First-principles data

bare rutile-phase TiO₂ (110) substrate, Zn atom (in C2H5Zn; bonded to C, and to 2 O of the surface) of the adsorbed product of the step ZnEt2 → ZnEt* + Et*, areal coverage of 0.87 per square nanometer
functional: PBEsol ΔSCF on r2SCAN+rVV10 geometries
remark: its lab check passed, but had no case like this; its calibration, in a metal, may not carry over; the product may have lower forms
core-level Zn 2p3/2 binding energy (from the vacuum level of the adsorbate-free surface, calibrated to one measured line): 1027.60 eV

amorphous mixed oxide of indium, gallium and zinc in the atomic proportions 5:1:3, O atom (of a hydroxyl; neighbours Zn at 2.20 Å (which has 5 O), In at 2.25 Å (6 O), In at 2.32 Å (5 O), In at 2.46 Å (6 O); H at 0.975 Å; 0.98 Å from the defect) at interstitial H (charge +1; as a hydroxyl; nearest metals Zn at 2.6 Å, In at 2.6 Å, In at 2.7 Å, In at 2.7 Å and In at 2.8 Å)
functional: r2SCAN meta-GGA
remark: not checked against measurements; a learned potential made the glass; without the cell's charged background, about 0.2 eV higher per unit of positive charge; with the core hole its sign may differ
initial-state O 1s binding-energy shift (relative to its element's mean in the defect-free film): 0.92 eV
initial-state O 1s binding-energy shift (relative to the same atom without the defect): 1.39 eV

near-interface V_S, amorphous SiO₂ on 1L MoS₂, in monolayer MoS₂, 1.5 Å from interface 1, coordinated by 3 Mo
functional: HISS
remark: one site in one model; a broken-symmetry spin state; the same calculation in HSE06 missed its lab check
transition level above valence band of monolayer MoS2 (0/-1): 1.18 eV

ZrO₂:(Ge,Sn) in the polar Pca2₁ phase, on 6.25% and 6.25% of cation sites respectively, stress-free, single Zr₂₈Ge₂Sn₂O₆₄ special quasirandom structure, collective polarization reversal through the Pbcm intermediate with oxygen crossing the cation planes
functional: DFT (PBEsol)
remark: not checked against measurements
switching barrier: 142.9 meV per formula unit
energy of the reversed state relative to the start, with the dopants left in place: 0.1 meV per formula unit
spontaneous polarization (half the charge switched along c): 79.8 μC/cm²

MgO in the rock-salt structure with Ba occupying 4 of the 16 Mg sites in the cell, single stress-free SQS cell, P1, axes apc ≤ bpc ≤ cpc
functional: r2SCAN+rVV10
remark: not checked against measurements; the rock-salt cell is probably only metastable; the rock-salt cell is partly reconstructed; includes local shifts around the defects
mean polar displacement of Mg along a: 0.081 Å
mean polar displacement of Mg along b: 0.260 Å
mean polar displacement of Mg along c: 0.213 Å

diamond-cubic Ge in Fd-3m, C on Ge's site next to interstitial F, at the measured lattice, charge +1, Cs symmetry, local vibrational mode: the highest of 4
functional: r2SCAN meta-GGA
share of the mode's kinetic energy (on the defect's C): 0.88
share of the mode's kinetic energy (on the defect's F): 0.06
share of the mode's kinetic energy (on a Ge 1.87 Å from the defect's F): 0.03
angle of the motion from a ⟨111⟩ direction (for the defect's C): 17 degrees

Ge-Ge bond-breaking attack of OH⁻(aq) on the GeH₂(GeH₃)-GeH₃ cluster model of germanium, microsolvated with 1 extra H2O, 1 mol·L⁻¹ etchant, adduct-free direct route
functional: ωB97M-V/SMD//B3LYP-D4
remark: this method missed its lab check; no saddle was found, so a constrained structure stands in for it; with so few waters the separated reactants lie too high, so the etchant seems too reactive
Gibbs energy of the first transition state relative to the separated reactants (Ge-O forms and Ge-Ge breaks, 25 °C): 60.8 kJ/mol

tantalum aluminum carbide (Ta₂AlC) in P6₃/mmc, aluminum-site iridium
functional: RPBE on r2SCAN geometries
remark: not checked against measurements
solution energy (against bulk Ir and bulk Al): 0.20 eV

single tungsten adatom on bare TiN(111) ending in Ti
functional: rev-vdW-DF2
remark: the program warned about an electronic state
distance to the nearest Ti atom (at its lowest site): 2.49 Å
height above the clean surface's outermost atom (at its lowest site): 1.86 Å
Bader charge (at its lowest site): -0.90 e
magnitude of its Hirshfeld spin moment (at its lowest site): 0.44 μB

V_As near the interface of coherently strained In₀.₅Al₀.₅As on In₀.₅Ga₀.₅As(001), 2.2 angstroms inside the In₀.₅Al₀.₅As from interface 1, at a site with 2 Al and 2 In bonds
functional: TASK
remark: one site in one model; includes a wider rearrangement of the stack; the same calculation in HSE06 missed its lab check
effective correlation energy U (charge -1): 0.83 eV

aluminum arsenide (AlAs) in F4̄3m, Si_As at the Al core of the 30° Shockley partial dislocation, Burgers vector 1/6⟨112⟩, line along ⟨110⟩, glide plane (111), core structure: glide set, with its core atoms paired along the line, one defect per 16.1 Å of line
functional: HSE06 on r2SCAN geometries
remark: the same calculation in r2SCAN missed its lab check in Si; includes the potential of a charged line, which depends on the cell
binding energy to the dislocation (positive if they attract, Fermi level 0.86 eV above the valence band): 0.79 eV
binding energy to the dislocation (positive if they attract, Fermi level 1.83 eV above the valence band): 0.05 eV

O vacancy next to 2 substitutional N on 2 neighboring O sites, near the interface of amorphous SiO₂ on amorphous InGaZnO₄, a-SiO₂ side of interface 1, d = 1.6 Å
functional: HSE06 hybrid DFT
remark: one site in one model
net spin moment (charge state +1): 1 μB
largest Hirshfeld spin of one atom, on N (charge state +1): 0.69 μB

aq. Br₂ oxidation of Cd(OH)(H₂O)₂-SeH (Cd-Se bond, CdSe cluster model), microsolvated by 3 additional H2O, c(etchant) = 1 mol/L, oxidation in multiple steps
functional: ωB97M-V/SMD//B3LYP-D4
remark: this method missed its lab check; the vibrations don't confirm a saddle; includes the metal's uptake of water; the metal may hold too few waters
Gibbs energy of the fifth transition state relative to the separated reactants (Cd-Se breaks, 25 °C): -100.7 kJ/mol

amorphous mixed oxide of indium, gallium and zinc in the atomic proportions 3:1:2, O atom (bonded to 3 In and 1 Zn; 3.58 Å from the defect) at an O vacancy (charge 0; the missing O was bonded to 3 In and 1 Ga; nearest metals In at 1.5 Å, Ga at 1.8 Å, In at 2.3 Å, In at 2.4 Å and Zn at 3.0 Å)
functional: HSE06 on r2SCAN geometries
remark: such values missed their lab check; a learned potential made the glass; it may ionize in a larger cell
quadrupole coupling C_Q of ¹⁷O: -3.68 MHz

low quartz (SiO₂), fluorine–hafnium defect pair (Fᵢ–Hf_Si), total spin moment of 0 μB in the +1 charge state and 1 μB in the 0 charge state, with a metastable structure in the +1 charge state
functional: DD-r2SCAN + one-dimensional multiphonon theory with HSE06 coupling
remark: the same atoms are lower as another defect; a lower electronic state was found; one vibration describes it poorly; from an extrapolated curve; other routes probably dominate; such values missed their lab check badly, and real capture can be far faster
direct multiphonon capture cross-section at 300 K (electron capture at charge +1): 2.2e-21 cm²

clean Si₀.₅Ge₀.₅(001)-(2×1) at the in-plane lattice constant of Si (−2.0% strain), reaction Se (adatom) + Si (top layer) → Se (top layer) + Si (adatom) (an adatom's exchange into the top layer), 2.36 nm² surface cell
functional: HSE06-D3(BJ)//r2SCAN+rVV10
remark: not checked against measurements; one random arrangement of the alloy
reaction energy: 0.44 eV

near-interface C_O in an a-Al₂O₃/a-InGaZn₄O₇ stack, a-Al₂O₃ side of interface 1, d = 0.3 Å
functional: r2SCAN meta-GGA
remark: one site in one model; one charge is only metastable; includes a wider rearrangement of the stack; the same calculation in HSE06 missed its lab check
transition level above valence band of amorphous InGaZn4O7 (+2/+1): 1.99 eV
transition level above valence band of amorphous InGaZn4O7 (+2/0): 1.63 eV
transition level above valence band of amorphous InGaZn4O7 (0/-2): 1.82 eV
transition level above valence band of amorphous InGaZn4O7 (-1/-2): 1.73 eV

first transition state in the aqueous oxidation of the Si-Si bond of SiH3-SiH3 (a cluster model of silicon) by H2O2, 2 further explicit waters, etchant at 1 mol/L, multistep oxidation; at this point: Si-O forms
functional: B3LYP-D4/C-PCM
Si-Si distance (bond to the leaving group): 2.340 Å
magnitude of the imaginary frequency: 42 cm-1

Si₃N₄ film on the Si(001) substrate, N atom (bonded to 1 H at 1.01 Å and 2 Si at 1.72 to 1.74 Å; bonded to the added H; 4.5 Å into the amorphous Si3N4 from the interface) at interstitial H (charge +1; 4.2 Å into the amorphous Si3N4 from the interface) in a stack
functional: PBEsol ΔSCF on HSE06 geometries
remark: atoms' shifts narrowly missed their lab check; one small model of the interface
core-level N 1s binding-energy shift (relative to the same atom without the defect): 0.53 eV
initial-state part of the N 1s shift (relative to the same atom without the defect): 0.21 eV
final-state (screening) part of the N 1s shift (relative to the same atom without the defect): 0.32 eV

reaction SiH2Cl2* → SiH2Cl* + Cl* on Si-terminated CoSi2(111) precovered with 2.7 Me-amd per nm², 1.49 nm² cell, Me-amd: N,N'-dimethylacetamidinate
functional: harmonic transition-state theory on r2SCAN+rVV10//rev-vdW-DF2
remark: the same calculation in rev-vdW-DF2 missed its lab check on clean surfaces' barriers; the layer has a lower arrangement that the search missed; the barrier may be too low, as DFT didn't follow the whole path; any barrier to entering the layer is left out
log10 of the reaction probability per collision from the gas (300 °C, if the layer doesn't block it): -0.8

4H-SiC, oxygen–aluminum defect pair (Oᵢ–Al_Si), lowest-energy configuration for each charge state
functional: DD-r2SCAN
remark: not checked against measurements
lowest principal value of the elastic dipole (positive if it expands the crystal) (charge -1, Fermi level at the valence band top): 10.4 eV
middle principal value of the elastic dipole (positive if it expands the crystal) (charge -1, Fermi level at the valence band top): 11.8 eV
highest principal value of the elastic dipole (positive if it expands the crystal) (charge -1, Fermi level at the valence band top): 38.4 eV

bare (101̄0)-oriented GaN surface, ordered monolayer of the phosphonic acid C6H2F5O3P (R-PO(OH)2 → RPO3H* + H*, R = pentafluorophenyl, H* on a surface anion), grafting density 3.04 molecules/nm², 1 per simulation cell
functional: r2SCAN+rVV10 on rev-vdW-DF2 geometries
remark: not checked against measurements; protons moved, so the layer isn't quite the equation's product
reaction energy per molecule (from the uncoated surface and the gas, negative if favourable): -6.03 eV

Mo at the Σ9 symmetric tilt grain boundary with [11̄0] tilt axis and (221) habit plane in fcc Rh, 1 solute atom per 0.87 nm²
functional: DFT (PBEsol)
remark: only its sign in r2SCAN was checked against measurements
Rice-Wang change in the work of separation per solute atom (negative if embrittling) (solute at its most stable site on either fracture surface): -0.21 eV

single Pt atom on unsupported pristine trigonal-prismatic (1H) monolayer WSe₂ at 4% equibiaxial tensile strain, landing site, 81 atoms in the sheet supercell
functional: HSE06+rVV10 on r2SCAN+rVV10 geometries
highest filled level relative to the vacuum (on the atom's side): -5.49 eV
lowest empty level relative to the vacuum (on the atom's side): -4.11 eV